| formula | method | remark | result |
|---|---|---|---|
| hexagonal Zr(10-11) on top of orthorhombic BaCl2(101) | r2SCAN+rVV10 | this method failed a lab check: work of separation | work of separation per unit area 0.75 J m-2 |
| orthorhombic MoO3(100) on top of monoclinic HfS3(001) | r2SCAN+rVV10 | - | work of separation per unit area 0.24 J m-2; minimum interfacial distance 3.16 Å; dipole-induced potential shift at the interface 0.50 eV |
| LaAlO3(10−10)–W(110) interface | r2SCAN+rVV10 | this method failed a lab check: a work of adhesion's change between two substrates | interface separation energy 1.67 J m-2; W_adh (upper limit 2 × metal surface energy) 1.67 J m-2; contact angle 125 ° |
| cubic PbTe(100) on top of tetragonal Li2CN2(101) | r2SCAN+rVV10 | - | work of separation per unit area 0.43 J m-2; minimum interfacial distance 2.74 Å; dipole-induced potential shift at the interface 0.75 eV |